Computed values

When the (110) surface plane of Au<sub>2</sub>CaMg [P4/mmm] (12.1 Å thick film) is calculated with TM, the work function Φ is 3.37 eV.
We ran GAM on the (10-11) surface plane of Ag<sub>5</sub>Cu<sub>4</sub> [P-3m1] (9.5 Å thick film) and found that its work function Φ is 4.08 eV.
We ran r²SCAN+SOC on the (110) surface of SrSb2 [P21/m] (12.7 Å film) and found that its work function Φ is 4.20 eV.
When the (100) surface plane of CaGaGeRh<sub>2</sub> [I4mm] (4.2 Å thick film) is calculated with HSE06, the work function Φ is 4.06 eV.